When the reaction O-[C4H12NSi]* + Ru(EtCp)2 → O-Ru(EtCp)* + [C4H12NSi]EtCp (Ru(EtCp)2 = bis(ethylcyclopentadienyl)ruthenium) at a full inhibitor layer of bis(dimethylamino)dimethylsilane (bound by SiMe2(NMe2)2 + H* → SiC4H12N* + C2H7N; 0.7 per nm²) on methylated amorphous SiO2 (a model of SiOCH), with 2.8 Si-CH3 and 1.4 OH per nm² (1.45 nm² cell) is calculated with HSE06-D3(BJ)//r2SCAN+rVV10 (remark: not checked against measurements; one patch of a glass that a learned potential made; the slab may have a lower form), the reaction energy from the separated reactants to the adsorbed products is 3.18 eV and the E(separated products) − E(separated reactants) is 3.67 eV. When wurtzite GaN with 8.33% Gd on the cation sublattice ((0001) film at -3% biaxial strain, one quasi-random Ga44Gd4N48 cell) is calculated with r2SCAN+rVV10, the V per cation is 22.70 Å^3, the c/a ratio is 1.696, the mean internal coordinate u is 0.3699 and the mean in-plane stress (tensile positive) is -12.6 GPa. When the exchange reaction SiCl₄(g) + SiH₄(g) → SiHCl₃(g) + SiH₃Cl(g) is calculated with r2SCAN-D4//ωB97X-D3(BJ) (remark: not checked against measurements), the enthalpic barrier at 298 K from infinitely separated reactants along the singlet reaction path is 176.7 kJ/mol. When a Hf atom (bonded to 5 O at 2.01 to 2.11 Å; 3.6 Å into the amorphous HfO2 from the interface) in a stack of HfO₂ film on the Si(001) substrate is calculated with HSE06 ΔSCF (remark: atoms' shifts narrowly missed their lab check; one small model of the interface; the frozen core made Hf's shifts 21% too large in test molecules), the Hf 4f binding energy shift relative to the average inside the amorphous HfO₂ is 0.40 eV.